Ni₂In₃ (space group No. 164) by DFT-PBE → calculated Eg 0.00 eV
ordered HfSe₀.₇₅S₁.₂₅, ultrathin sheet, +2.4% equibiaxial in-plane strain by DFT-PBEsol → E_vac − E_CBM 5.14 eV
ZnSnO₂ (space group No. 156) by DFT-PBE → E_f -1.13 eV atom⁻¹
PdFeSi₄ (space group No. 166), (0001) in-plane biaxial strain of -2.25% by DFT-PBEsol → calculated Eg 0.00 eV
Ga2Al2AsSb3 (space group Pm) by MACE-MPA-0 (machine-learned potential) → E_f -0.22 eV atom⁻¹
C15 Zn₂Mg by MACE-MPA-0 (machine-learned potential) → lowest zone-center optical phonon frequency (negative if imaginary) 60.23 cm⁻¹
spinel cobalt rhodite, (001) in-plane biaxial strain of +2% by PBEsol+U → net spin moment 0.00 μB per atom
Nb₃TaC₂N₂ (space group No. 139), (001) in-plane biaxial strain of -1% by DFT-PBEsol → near-Fermi-level density of states (DOS, window half-width ≈ 0.2 eV) 0.395 states/eV per atom, energy difference ΔE with respect to the unstrained lattice 5.706 meV per atom, average in-plane stress (tensile positive) -8.721 GPa
YGa3B3 (space group R3m) by MACE-MPA-0 (machine-learned potential) → volume 17.0 Å3/atom
ReC₂ (space group No. 194) by DFT (r2SCAN) (remark: doubtful) → ⟨dNN⟩ 2.117 Å
NbTaNa₂S₆ (space group No. 146) by DFT-PBE → volume 21.9 Å3/atom
SnGeSSe (space group Pmc21) by PW91 → harmonic average of the effective mass of holes over crystal directions 0.324 m_0
ZrYSe₂ (space group No. 166), under an applied pressure of 6 GPa by DFT-PBE → volume 21.0 Å3/atom
InTeI, ultrathin sheet by r²SCAN+D3(BJ) → E_vac − E_CBM 4.17 eV
Ti2GeSi3 (space group C2), -1.5% biaxial strain in the (001) plane by DFT-PBEsol → lattice parameter along the a axis 4.748 Å, b lattice parameter 8.154 Å, unit-cell edge length c 4.918 Å, mass density 5.030 g/cm³, ⟨dNN⟩ 2.545 Å, shortest Ti–X distance (X in the first shell) 2.551 Å
NiAs-type manganese(II) selenide, +1% strain applied along the [11̄00] axis by DFT-PBE → net spin moment 0.00 μB per atom